Simulation summary

When hexagonal Ca2Pt6As3 in P-62m is calculated with Meep, on r2SCAN, the wire-grid polarisation extinction ratio for 365 nm light is 23.5 dB and the TM transmittance of the wire-grid polarizer at 365 nm is 65 %.

When Tm2Hg in I4/mmm is calculated with Meep, on r2SCAN, the wire-grid polarisation extinction ratio for 365 nm light is 25.8 dB and the TM transmittance of the wire-grid polarizer at 365 nm is 67 %.

When orthorhombic Y11Ag4In9 in Cmmm is calculated with Meep, on r2SCAN, the wire-grid polarisation extinction ratio for 365 nm light is 25.4 dB and the TM transmittance of the wire-grid polarizer at 365 nm is 66 %.

When tetragonal NaLa3Te4 in I4/mmm is calculated with Meep, on r2SCAN+rVV10, the wire-grid polarisation extinction ratio for 365 nm light is 13.5 dB and the TM transmittance of the wire-grid polarizer at 365 nm is 76 %.

We ran Meep, on r2SCAN on orthorhombic Mg3Zr5 in Pmm2 and found that its wire-grid polarisation extinction ratio for 365 nm light is 27.5 dB and its TM transmittance of the wire-grid polarizer at 365 nm is 67 %.

We ran Meep, on r2SCAN on tetragonal Ac2HgO2 in I4/mmm and found that its wire-grid polarisation extinction ratio for 365 nm light is 2.6 dB and its TM transmittance of the wire-grid polarizer at 365 nm is 85 %.

When Cu22Si7 in Fm-3m is calculated with Meep, on r2SCAN, the wire-grid polarisation extinction ratio for 365 nm light is 32.4 dB and the TM transmittance of the wire-grid polarizer at 365 nm is 66 %.

When cubic Hf3ZrN4 in Pm-3m is calculated with Meep, on r2SCAN, the wire-grid polarisation extinction ratio for 365 nm light is -1.6 dB and the TM transmittance of the wire-grid polarizer at 365 nm is 24 %.